Calculated properties

BaAu2ZrSe4 (Imm2)
functional: GGA-PBE
density of states within about 0.2 eV of the Fermi level: 0.200 states/eV per atom

TaNbCN (P4/mmm, tetragonal)
functional: GGA-PBEsol
density of states within about 0.2 eV of the Fermi level: 0.404 states/eV per atom
mean Fermi velocity: 8.591 10⁵ m/s

Na2MnNiO4 (I-4m2), -2.4% biaxial strain in the (100) plane
functional: GGA-PBEsol
density of states within about 0.2 eV of the Fermi level: 0.255 states/eV per atom
spin polarisation near the Fermi level: 23.98 %
largest spin moment on one atom: 3.248 μB
energy relative to the unstrained cell: 10.12 meV/atom
mean in-plane stress, positive in tension: -7.077 GPa

alpha-NiS, (0001)-plane biaxial strain: -1%
functional: GGA-PBE
density of states within about 0.2 eV of the Fermi level: 0.607 states/eV per atom
mean Fermi velocity: 3.553 10⁵ m/s

Ru2Rh (C2/c, monoclinic)
functional: revPBE
density of states within about 0.2 eV of the Fermi level: 0.966 states/eV per atom

Ta2W2MoN5 (P3m1)
functional: GGA-PBE
remark: doubtful: the k-mesh, or the interpolation on it, may be too coarse
density of states within about 0.2 eV of the Fermi level: 0.395 states/eV per atom

ZrNb2MoN4 (Cm, monoclinic)
functional: GGA-PBEsol
density of states within about 0.2 eV of the Fermi level: 0.306 states/eV per atom

ThZn2 (P6/mmm, hexagonal)
functional: LAK
density of states within about 0.2 eV of the Fermi level: 1.020 states/eV per atom

MnPdTe2 (P-3m1), -1.5% uniaxial strain along [0001]
functional: LDA
density of states within about 0.2 eV of the Fermi level: 0.561 states/eV per atom
spin polarisation near the Fermi level: 5.76 %
largest spin moment on one atom: 3.608 μB

ZrWMo (Imma, orthorhombic)
functional: r²SCAN
density of states within about 0.2 eV of the Fermi level: 0.461 states/eV per atom

Hf2Ta3C5 (R-3m, rhombohedral), +1% axial strain along [1-100] at fixed cross-section
functional: RPBE
density of states within about 0.2 eV of the Fermi level: 0.258 states/eV per atom
energy relative to the unstrained cell: 1.966 meV/atom
uniaxial stress, positive in tension: 5.200 GPa

Zr2TiPdSi4 (Pm, monoclinic), +4.5% axial strain along [001] at fixed cross-section
functional: r²SCAN
density of states within about 0.2 eV of the Fermi level: 0.389 states/eV per atom
energy relative to the unstrained cell: 14.09 meV/atom
uniaxial stress, positive in tension: 6.060 GPa

LaIn2Sn (P4/mmm, tetragonal), (110)-plane biaxial strain: +0.5%
functional: TPSS
remark: doubtful: the k-mesh, or the interpolation on it, may be too coarse
density of states within about 0.2 eV of the Fermi level: 0.629 states/eV per atom
mean Fermi velocity: 4.899 10⁵ m/s

LaTi3Si4 (Pm, monoclinic), (010)-plane biaxial strain: -3.6%
functional: LDA
density of states within about 0.2 eV of the Fermi level: 0.597 states/eV per atom
energy relative to the unstrained cell: 29.64 meV/atom
mean in-plane stress, positive in tension: -7.933 GPa

ZrAl (P4/mmm, tetragonal), uniaxial strain ε = -1.6% along [001]
functional: vdW-DF-C09
density of states within about 0.2 eV of the Fermi level: 0.750 states/eV per atom
mean Fermi velocity: 4.864 10⁵ m/s
energy relative to the unstrained cell: 1.540 meV/atom
uniaxial stress, positive in tension: -1.758 GPa

CoCu (I4_1/amd, tetragonal)
functional: GGA-PBEsol
density of states within about 0.2 eV of the Fermi level: 0.973 states/eV per atom
mean Fermi velocity: 2.884 10⁵ m/s
spin polarisation near the Fermi level: -66.09 %
largest spin moment on one atom: 1.638 μB